First-principles data

Formula, Space group, System, Theory, Remark, "First (lowest) phonon-scattering resonance frequency, from phase shifts, whether sharp or broad [THz]"
4H-SiC, P63mc, "interstitial Fe, 4H polytype, charge +2", HSE06 (partly with r2SCAN force constants) + T-matrix, not checked against measurements; the defect's scattering is probably a little low; a charged defect's resonance can depend on the cell's size, 9.9
diamond-cubic Ge, Fd-3m, "interstitial Zn atom, neutral", r2SCAN + T-matrix, not checked against measurements; sensitive to a small gap between the defect's levels, 1.7
wurtzite GaN, -, "F substitutional on N, neutral, F relaxed off the site, like an interstitial beside a vacancy", PBEsol (partly with r2SCAN force constants) + T-matrix, not checked against measurements, 2.1
C, Fd-3m, "interstitial As, charge +2, 1 unpaired electron", PBEsol (partly with r2SCAN force constants) + T-matrix, "not checked against measurements; leaves out scattering by the defect's spin or reorientation; from a small supercell, whose images affect the defect strongly", 6.3
w-AlN, -, "Co substitutional on Al, charge -1, 3 unpaired electrons", HSE06 (partly with r2SCAN force constants) + T-matrix, not checked against measurements; the defect's scattering is probably a little low; a charged defect's resonance can depend on the cell's size; leaves out scattering by the defect's spin or reorientation, 5.0
rhombohedral ZnInGaO4, R3m, "Ir substitutional on In, ordered model, neutral", r2SCAN + T-matrix, "not checked against measurements; the real, disordered material conducts heat much less well", 3.6
monoclinic HfO2, P21/c, "C substitutional on Hf, neutral, C relaxed off the site, like an interstitial beside a vacancy", PBEsol (partly with r2SCAN force constants) + T-matrix, not checked against measurements; the host's anharmonic force constants fit less well than usual, 4.5
zinc-blende InAs, F-43m, "Sb substitutional on In, charge +2", r2SCAN + T-matrix, not checked against measurements; the defect's scattering is probably a little low; a charged defect's resonance can depend on the cell's size; the host's gap nearly or wholly closes in this functional, 2.3
beta-Si3N4, P63/m, "Nb substitutional on Si, charge +1", PBEsol (partly with r2SCAN force constants) + T-matrix, not checked against measurements; the defect's scattering is probably a little low; a charged defect's resonance can depend on the cell's size; this method makes the pure crystal's conductivity far too high, 4.2
β-Ga2O3, C2/m, "Cr substitutional on Ga, octahedral Ga site, charge +1, 2 unpaired electrons", r2SCAN + T-matrix, not checked against measurements; the defect's scattering is probably a little low; a charged defect's resonance can depend on the cell's size; leaves out scattering by the defect's spin or reorientation; the change in the bonds probably reaches beyond the atoms calculated, 3.4
wurtzite BeO, P63mc, "interstitial N atom, charge -1", r2SCAN + T-matrix, not checked against measurements; the defect's scattering is probably a little low; a charged defect's resonance can depend on the cell's size, 6.1
c-In2O3, -, "Au substitutional on In, S6-symmetric In site, charge +2", PBEsol (partly with r2SCAN force constants) + T-matrix, not checked against measurements; the defect's scattering is probably a little low; a charged defect's resonance can depend on the cell's size, 3.6
diamond cubic Si, Fd-3m, "interstitial Fe atom, neutral, 2 unpaired electrons", PBEsol (partly with r2SCAN force constants) + T-matrix, "not checked against measurements; leaves out scattering by the defect's spin or reorientation; from a small supercell, whose images affect the defect strongly", 5.3
cubic MgO, Fm-3m, "Fe substitutional on Mg, charge +1, 5 unpaired electrons", r2SCAN + T-matrix, not checked against measurements; the defect's scattering is probably a little low; a charged defect's resonance can depend on the cell's size; leaves out scattering by the defect's spin or reorientation, 6.5
α-Al2O3, R-3c, "W substitutional on Al, charge +3", HSE06 (partly with r2SCAN force constants) + T-matrix, not checked against measurements; the defect's scattering is probably a little low; a charged defect's resonance can depend on the cell's size, 3.4
zinc-blende InP, F-43m, "interstitial Pt, neutral", PBEsol (partly with r2SCAN force constants) + T-matrix, "not checked against measurements; from a small supercell, whose images affect the defect strongly; rough, as an atom is too loosely held to be harmonic", 0.62